Simulation summary

2H-AlN, C–Li complex (CN–LiAl), charge 0, spin 1/2, about Cs symmetry, nucleus: N with 1 C at 1.55 Å and 3 Al at 1.87 to 2.04 Å, 1.55 Å from the atom with the most spin | HSE06 (remark: this charge is never the stable one) | isotropic ¹⁴N hyperfine coupling a 0.87 MHz | axial ¹⁴N hyperfine coupling b (A∥ = a + 2b) 4.98 MHz | quadrupole coupling eQVzz/h of ¹⁴N 3.75 MHz | field-gradient asymmetry η 0.48 | net spin on the atom (in its Voronoi cell) 0.087 electrons | net s spin on the atom (in its PAW sphere) 0.001 electrons